Computed values

Br1 Cd1 N1 Zn1 in R3m by PBE+D3(BJ) -> formation energy -0.09 eV per atom
Au1 Cu1 La2 Se4 in Pma2, -1.2% biaxial strain in the (001) plane by GGA-PBEsol -> hole mass (harmonic mean over directions) 0.827 m_e, energy relative to the unstrained cell 1.918 meV/atom, mean in-plane stress, positive in tension -1.075 GPa
tetragonal tungsten disilicide in I4/mmm, -0.5% biaxial strain in the (001) plane by GGA-PBEsol -> lattice constant a 3.188 Å, lattice constant c 7.835 Å, density 10.01 g/cm³, mean distance to the nearest neighbour 2.599 Å, shortest distance from W to its first shell of neighbours 2.601 Å, longest distance from W to its first shell of neighbours 2.619 Å; vs lab value: unstrained WSi2 (tetragonal, I4/mmm): a = 3.21, c = 7.829 Å, density 9.87 g/cm³ (theoretical density)
Ag1 Bi1 F4 in R3̄m by LDA -> density 7.482 g/cm³, mean distance to the nearest neighbour 2.322 Å, lattice constant a 4.033 Å, lattice constant c 18.57 Å, mean distance from the Ag site to its 8 nearest neighbours 2.509 Å